Calculated properties

Zr5RuSb3 in P63/mcm / r²SCAN / modulus of rigidity (G): 39.7 GPa / E-modulus: 107 GPa / ν: 0.35 / ρ: 7.98 g/cm^3 / bulk modulus under hydrostatic loading: 118 GPa / universal elastic anisotropy index: 0.67
YPt3Al2 in P63/mmc / r²SCAN / modulus of rigidity (G): 71.7 GPa / E-modulus: 186 GPa / ν: 0.30 / ρ: 11.8 g/cm^3 / bulk modulus under hydrostatic loading: 150 GPa / universal elastic anisotropy index: 0.08
NbMnSi in Pnma / r²SCAN / modulus of rigidity (G): 123 GPa / E-modulus: 301 GPa / ν: 0.23 / ρ: 6.90 g/cm^3 / bulk modulus under hydrostatic loading: 185 GPa / universal elastic anisotropy index: 0.49
La4SiAsTe2 in P2/m / r2SCAN+rVV10 / modulus of rigidity (G): 35.8 GPa / E-modulus: 90.0 GPa / ν: 0.26 / ρ: 5.94 g/cm^3 / bulk modulus under hydrostatic loading: 62.2 GPa / universal elastic anisotropy index: 1.4